{"formula": "Ga2Ho", "sg": "P6/mmm", "xc": "r²SCAN", "modulus of rigidity [GPa]": 64, "Young's modulus [GPa]": 152}
{"formula": "Ag3Sb4Te8", "sg": "P2/m", "xc": "r²SCAN+rVV10", "E_f [eV per atom]": 0.10}